DFT results

With r2SCAN, we obtain for B32 lithium aluminide (+2.25% biaxial strain in (110), no Poisson relaxation) an average nearest-neighbor distance of 2.764 Å, a shortest Al–neighbor distance in the first coordination shell of 2.764 Å and a maximum first-shell bond length around aluminum of 2.811 Å. With AM05, we obtain for ordered Sn0.5Ge2.5Pb2 (space group No. 160) (remark: doubtful: it includes the strain energy of another functional's geometry) a formation enthalpy of 0.2 eV atom⁻¹. With MACE-MPA-0 (machine-learned potential), we obtain for Sc3InB4 (space group No. 47) (remark: doubtful: it relaxed to a cell whose proportions differ from the given one's by over 8%) a VRH shear modulus G of 76.22 GPa, an E_Hill of 185.8 GPa, a polycrystalline Poisson's ratio ν (Hill average) of 0.219, a speed of sound (longitudinal, polycrystalline) of 6.788 km/s, an aggregate shear-wave velocity VS of 4.072 km/s and a ΘD (elastic) of 567.1 K. With PBEsol, we obtain for Sr2F2ClBr (space group P4mm) an elastic constant C33 of 55.31 GPa, an elastic constant C44 of 26.32 GPa, a polycrystalline Poisson's ratio ν (Hill average) of 0.288, a speed of sound (longitudinal, polycrystalline) of 4.225 km/s, an aggregate shear-wave velocity VS of 2.304 km/s and a ΘD (elastic) of 280.2 K.